Calculated properties

HSE06 predicts that NbVO4 in Pbcn has an atomic volume of 10.7 A^3/atom.